DFT results

Compound, Symmetry, System, Method, Remark, Result
amorphous InGaZnO_x (In/Ga/Zn molar ratio 1/4/1), -, "O atom (bonded to 3 Ga and 1 Zn; 2.60 Å from the defect) at interstitial H (charge -1; as H on metal; nearest metals Ga at 1.6 Å, Zn at 1.8 Å, Ga at 2.8 Å, Ga at 2.9 Å and In at 3.1 Å)", LAK on r2SCAN geometries, such values missed their lab check; a learned potential made the glass; usually not the lowest form at this charge; includes a lasting rearrangement of the glass, nuclear quadrupole coupling constant C_Q of ¹⁷O -2.28 MHz
indium gallium zinc oxide InGaZnO4, "P2/m, #10", "lithium dopant on a zinc site paired with a lithium dopant on a zinc site, cation-ordered structure, total magnetic moment 1 μB for q = +1 and 0 μB for q = 0", DD-r2SCAN, "from an extrapolated curve; such barriers missed their lab check, and real ones can be far lower", "nonradiative electron capture barrier in the Marcus approximation, charge state +1 before capture 0.47 eV; classical h⁺ capture barrier (CCD curve crossing, q_initial = 0) 0.02 eV; Marcus barrier for valence-band hole capture by the 0 charge state 0.02 eV"
reaction of the H2PO4⁻ anion with Si(OSiH3)(OH)F–OSiH3 (model compound for SiO2) that cleaves the Si–O linkage in water, -, "associative pathway, 3 additional explicit waters, etchant concentration 1 mol/L", ωB97M-V/C-PCM//B3LYP-D4, this method missed its lab check, "G_rel of the reactant complex (RC) at 25 °C, with the infinitely separated reactants set to zero -6.9 kJ mol⁻¹; ΔG of TS1 for Si-O bond formation at 25 °C with respect to the separate reactants 14.7 kJ mol⁻¹; ΔG(separated reactants → intermediate adduct) at 25 °C 8.1 kJ mol⁻¹; Gibbs free energy of TS2 (Si–O bond cleavage with H transfer) relative to the separated reactants at 25 °C 32.2 kJ mol⁻¹; product-complex free energy at 25 °C, referenced to the free reactants 14.4 kJ mol⁻¹"
bare RuO2(110), -, "etch step *Ru + *OH + HBr(g) → *Ru-Br + H2O(g) (HBr turning OH into H2O; once the site has reacted with 1 HBr), 1.18 nm² cell", r2SCAN+rVV10, not checked against measurements; a better way to the gas may need less; r2SCAN+rVV10's magnetism here may be an artefact, energy to desorb the gaseous product 2.42 eV
reaction HOCl + SiH3(GeH3) → HCl + SiH3(OGeH3) in aqueous solution, -, "undissociated solutes at 1 mol L⁻¹ in pure water, no explicit solvent molecules", ωB97M-V/SMD//B3LYP-D4, checked against only a few measurements, reaction free energy at 25 °C -342.4 kJ mol⁻¹; electronic reaction energy ΔE -346.2 kJ mol⁻¹
"hydroxylated anatase TiO2(001), with 4.7 terminal OH per nm²", -, "reaction O-Ti(NMe2)3* + O → O-Ti(NMe2)2(NMeCH2)* + OH (hydrogen abstraction by a radical; following O-H* + Ti(NMe2)4 → O-Ti(NMe2)3* + HNMe2; the grafted Ti is bonded to one O of the surface), 1.28 nm² cell", rev-vdW-DF2//r2SCAN+rVV10, not checked against measurements; its electronic state is in doubt; the starting surface has a lower form, "net reaction energy including product desorption, from separated reactants to separated products -1.63 eV"
Si dangling bond back-bonded to three Si atoms near the HfO2/Si(001) interface, -, "0.6 Å into the Si from interface 1, the upper (001) face of Si against HfO2, total charge 0, reaction: Si• + HCl → Si-Cl + H", hybrid DFT (HSE06), "one path at one site in one model; the bonds that change differ from those named; the released atom ends up bonded, not free; not checked against measurements", ΔEIS vs. DB⁰ + HCl(g) 1.37 eV; transition-state energy relative to the isolated neutral dangling bond and gas-phase HCl 1.48 eV; EFS relative to neutral DB + HCl(g) -0.04 eV
amorphous InGaZnO_x (In/Ga/Zn molar ratio 3/2/1), -, "O atom (bonded to 1 In, 2 Ga and 1 Zn; 2.34 Å from the defect) at an O vacancy holding one H (charge -1; as H on metal; the missing O was bonded to 1 In, 2 Ga and 1 Zn; nearest metals Ga at 1.8 Å, Ga at 2.2 Å, In at 2.5 Å, Ga at 3.0 Å and Zn at 3.2 Å)", HSE06 on r2SCAN geometries, "such values missed their lab check; a learned potential made the glass; it may ionize in a larger cell; metals trap two of the electrons, and in HSE06 such forms are almost never as stable as charge +1; includes a lasting rearrangement of the glass; the sign means little, as η is near 1", nuclear quadrupole coupling constant C_Q of ¹⁷O -3.28 MHz
wurtzite AlN, "P63mc, #186", "gallium dopant on an aluminum site paired with a zinc dopant on an aluminum site, Q = 0, S = 1/2, point group ~Cs", PBEsol on HSE06 geometries, -, net spin magnetization summed over all Al sites 0.02 electrons; net spin magnetization summed over all Ga sites 0.01 electrons; net spin magnetization summed over all N sites 0.92 electrons; net spin magnetization summed over all Zn sites 0.06 electrons
"SiH4(ads) → SiH3(ads) + H(ads) on Si-terminated tetragonal MoSi2(112), C6H6-precovered at 1.8 nm⁻²", -, supercell area of 1.65 nm², RPBE//rev-vdW-DF2, the clean surface's cell may differ in width; it binds differently on the clean surface, "change in transition-state energy from the clean surface, with both energies relative to the gas -0.02 eV"
amorphous Ga-Zn oxide (Ga:Zn = 1:5), -, "O atom (bonded to 4 Zn; 3.08 Å from the defect) at an O vacancy holding one H (charge +1; as H on metal; the missing O was bonded to 5 Zn; nearest metals Zn at 2.1 Å, Zn at 2.1 Å, Zn at 2.4 Å, Zn at 2.4 Å and Zn at 2.8 Å)", HSE06 on r2SCAN geometries, such values missed their lab check; a learned potential made the glass, nuclear quadrupole coupling constant C_Q of ¹⁷O -3.28 MHz
sulfur ingress at the Al/Sc-terminated (111) face of Al3Sc, -, "1.1 × 10¹⁴ S atoms/cm², migration from the most favorable site no deeper than 2.15 Å to the most favorable one 2.15–4.3 Å deep", r2SCAN+rVV10 on rescaled rev-vdW-DF2 geometries, "not checked against measurements; metastable, as a structure with a displaced host atom lies over 1 eV lower; the saddle leads to a state with a displaced host atom; not the effective barrier, as the route passes a lower minimum that would trap the atom", "saddle-point energy relative to the initial site, ZPE not included 1.30 eV"
clean Ir(111), -, "band of the C-O stretch of CO bonded to Co and Ir (one mode per cell) at the reacting site after the step CoCp(CO)2 → Co(C5H5)(CO)* + CO*, 1.0 nm² surface cell", DFT-PBEsol, the product may have lower forms, d_avg of the bonds involved in the stretching mode 1.185 Å
sinoite (Si2N2O), -, "carbon dopant on a nitrogen site paired with nitrogen on the oxygen site, charge +2, atom: N with 1 C at 1.34 Å and 2 Si at 1.76 to 1.86 Å, part of the defect", DFT (r2SCAN), -, ground-state Bader charge of N -1.66 e
solid Cd(C6H12N2)(Me)2 (C6H12N2 has SMILES C1CN2CCN1CC2), -, "molecular crystal, space group Pnma, 4 formula units per primitive cell", PBE0-D4//rev-vdW-DF2, "the same calculation in rev-vdW-DF2 missed its lab check on differences between like compounds; melting and decomposition are ignored; this method overstates metal-organics' vapor pressures, on average over tenfold; a very soft mode may overstate the entropy and pressure", log₁₀(P_sat/Pa) at 25 °C -1.7; log₁₀(P_sat/Pa) at 75 °C 0.8; log₁₀(P_sat/Pa) at 125 °C 2.7; log₁₀(P_sat/Pa) at 175 °C 4.1; sublimation temperature at 1 Torr vapor pressure 382 K
HCOOH* → HCOO* + H* on Cp-precovered Ru(0001) (1.3 Cp/nm²), -, supercell area of 1.59 nm², harmonic transition-state theory on r2SCAN+rVV10//rev-vdW-DF2, the same calculation in rev-vdW-DF2 missed its lab check on clean surfaces' barriers, "log10 k_fwd (s⁻¹) at 200 °C 12.6; log10 k_fwd (s⁻¹) at 300 °C 12.7; log10 k_fwd (s⁻¹) at 400 °C 12.8; log₁₀(k_−1/s⁻¹), reverse step, per site with θ = 1 for each reacting adsorbate, T = 300 °C 0.4"
polar orthorhombic (Pca21) HfO2 with Li on 6.25% of the cation sites and compensating vacancies on 4.69% of the O sites, -, "zero stress, one Hf30Li2O61 SQS supercell, coherent switching, oxygen moving across the cation planes, Pbcm pathway", r2SCAN+rVV10, this method missed its lab check; real films switch at far lower fields, "intrinsic coercive field for forward switching, from the steepest slope of the energy path 21.9 MV/cm; ideal coercive field from the steepest point of the switching energy profile, backward 17.9 MV/cm"
Au-for-W substitution in amorphous W50Si20N30, -, "sample mean, one value per site", PBEsol on r2SCAN geometries, not checked against measurements; a learned potential made the glass; only 2 sites gave a value; sites were chosen for an easy hop of the host's atom, jump barrier into an adjacent tungsten vacancy 0.29 eV
Al at the Ir(111)/TaN(0001) coincidence interface with N-terminated WC-type TaN, -, "energetically preferred site, 1.02 nm² of interface per solute atom, 16:13 surface cells matched at 13.9°, mismatch strain of 2.7% and 2.7% taken up by TaN", DFT (r2SCAN), "an idealized interface, with no sites tried inside the TaN", d_min(Al-N) at the Al solute 1.88 Å; d_min(Al-Ir) at the Al solute 2.52 Å; QTAIM charge of the Al solute 2.30 e; m_Hirshfeld of the Al solute 0.00 Bohr magnetons; Voronoi volume of the Al solute 15.4 Å3
bulk fcc Cu without defects, -, "normal tension on (221) at 0 K, lateral lattice clamped, no shear, smallest repeating cell (slip-free)", DFT (r2SCAN), -, "mean in-plane stress at the peak normal stress, tension positive 12.2 GPa"
reaction Al(N(CH3)2)3* → Al(N(CH3)2)2* + N(CH3)2* on Al-terminated RuAl(100) precovered with 14.9 Al per nm², -, supercell area of 1.61 nm², harmonic transition-state theory on RPBE//rev-vdW-DF2, "the layer is metastable; may be too fast, as any rise to the separated fragments isn't counted", log10 of the fraction of gas-phase collisions with the surface that lead to reaction at 300 °C -6.5
amorphous InGaZnO_x (In/Ga/Zn molar ratio 10/1/1), -, "O atom (bonded to 1 In and 3 Zn; 3.45 Å from the defect) at an O vacancy holding one H (charge +1; as H on metal; the missing O was bonded to 3 In and 1 Zn; nearest metals In at 2.2 Å, In at 2.3 Å, Zn at 2.7 Å, In at 2.7 Å and Zn at 3.6 Å)", DFT (r2SCAN), such values missed their lab check; a learned potential made the glass, nuclear quadrupole coupling constant C_Q of ¹⁷O -2.52 MHz; electric field gradient asymmetry parameter 0.48
amorphous Ga-Zn oxide (Ga:Zn = 2:1), -, "Ga atom (bonded to 4 O; 2.53 Å from the defect) at an O vacancy holding two H (charge +2; as one H on metal and a hydroxyl; the missing O was bonded to 2 Ga and 2 Zn; nearest metals Ga at 1.9 Å, Zn at 1.9 Å, Ga at 2.4 Å, Zn at 2.5 Å and Zn at 3.3 Å)", LAK on r2SCAN geometries, such values missed their lab check; a learned potential made the glass, ⁷¹Ga NMR quadrupolar coupling parameter C_Q -12.5 MHz
tantalum nickel selenide Ta2NiSe7, "C2/m, #12", "r²SCAN geometry, b < a < c setting", r2SCAN with spin–orbit coupling + Boltzmann transport with a constant mean free path, "the same calculation in r2SCAN missed its lab check; without dispersion, so weakly bound layers or chains may lie too far apart; its Fermi surface is small, so slight doping could change this greatly; so anisotropic that a polycrystal's value can lie far from the mean", apparent carrier concentration from the magnitude of the mean Hall coefficient at 295 K 0.192 ×10²² cm⁻³; 295 K Hall mobility per nm of MFP 2.03 cm² V⁻¹ s⁻¹